Compound  Symmetry  Method  ξ0 (clean limit, r2SCAN) [nm]  r2SCAN London penetration depth λL in the clean limit [nm]  r2SCAN-calculated λ × mean-squared phonon energy [meV²]  Logarithmic moment ω_log of the Eliashberg spectral function at the r2SCAN level [meV]
Hf3Si2  P4/mbm  r²SCAN  1186  66  227  17.7